AlGaAsSb (Pm), 2 + 2 superlattice
functional: DFT (LDA)
calculated energy band gap: 0.0 eV

GaSe, sheet, two layers, turned 180°, Se over a hollow
functional: DFT (r2SCAN)
calculated energy band gap: 2.0 eV

wurtzite HgSe (P63mc)
functional: PBE0
remark: doubtful: the k-mesh, or the interpolation on it, may be too coarse
calculated energy band gap: 0.7 eV
measured: HgSe (F-43m): band gap 0.0 eV (zero-gap material)

MgCl2, sheet, two layers, parallel, Cl over a deeper Cl
functional: HSEsol
calculated energy band gap: 7.2 eV

SnS2, sheet, two layers, turned 180°, S over Sn
functional: HSE06+D3(BJ)
calculated energy band gap: 2.3 eV

Pd2SnPtTe4 (Pm), 1 + 1 superlattice
functional: DFT-PBEsol
calculated energy band gap: 0.0 eV

FeW (Pm-3m), 1 + 1 superlattice
functional: DFT-PBEsol
calculated energy band gap: 0.0 eV

Cd2AsCl (P3m1)
functional: DFT-PBE
calculated energy band gap: 0.0 eV

Li2TaNbO6 (R3)
functional: DFT-PBEsol
calculated energy band gap: 3.4 eV

SnSiC2 (P63mc)
functional: PBEsol+D3(BJ)
calculated energy band gap: 1.0 eV

ordered Si0.5Ge0.5O2 (Cmmm), 1 + 1 superlattice
functional: HSE06@PBE
calculated energy band gap: 4.6 eV

WS2, sheet, two layers, parallel, S over W
functional: HSE06@PBE
calculated energy band gap: 1.9 eV

In2AlGaO6 (R3), 1 + 1 superlattice
functional: HSE06@PBE
calculated energy band gap: 3.5 eV

CuI (copper iodide), freestanding sheet, two layers, parallel, I over Cu
functional: PBEsol+D3(BJ)+SOC
calculated energy band gap: 1.5 eV

ordered InSe0.5S0.5, freestanding sheet
functional: HSE06@PBE
calculated energy band gap: 2.5 eV

ordered InI0.5Br0.5 (Amm2), 3 + 3 superlattice
functional: HSE06@PBE
calculated energy band gap: 1.2 eV

HfZrV2Si2Ge2 (Pmm2), 1 + 1 superlattice
functional: WC
calculated energy band gap: 0.0 eV

MoS2 (molybdenum disulphide), freestanding sheet, two layers, turned 180°, S over Mo
functional: LDA (VWN)+SOC
calculated energy band gap: 1.1 eV

Sb4S2TeSeI4 (Pm), 1 + 1 superlattice
functional: DFT (LDA)
calculated energy band gap: 1.0 eV

Al4SbAsBi2 (P-4m2), 1 + 1 superlattice
functional: DFT-PBEsol
calculated energy band gap: 0.3 eV

CaPbCl4 (R-3m), 1 + 1 superlattice
functional: HSE06@PBE
calculated energy band gap: 5.1 eV

In6N2P2SbAs (P3m1), 2 + 2 superlattice
functional: DFT-PBE
calculated energy band gap: 0.0 eV

ordered PbS0.5Te0.5 (Pm)
functional: hybrid DFT (HSE06)
calculated energy band gap: 0.9 eV

ordered Al0.5Ga0.5N (P3m1), 1 + 1 superlattice
functional: GW (G0W0@PBE)
calculated energy band gap: 4.3 eV